DFT results

According to HISS, Pb3Zn2S2Te3 (Imm2, #44) (constrained to the Cd3Zn2S2Te3 lattice) has a calculated band gap of 0.45 eV.